Simulation summary

At the B2GP-PLYP-D3(BJ)//ωB97X-D3(BJ) level, the gas-phase ion-pair formation e⁻ + Co(CO)(NO) → Co(CO)⁺ + NO⁻ + e⁻ (remark: not checked against measurements) shows a thermochemical reaction threshold ΔE(0 K) of 8.51 eV.
According to r2SCAN-D4//ωB97X-D3(BJ), the gas-phase dissociative ionization e⁻ + BCl2(OiPr) → BCl(OiPr) + Cl⁺ + 2 e⁻ (remark: not checked against measurements) has a thermochemical reaction threshold ΔE(0 K) of 18.04 eV.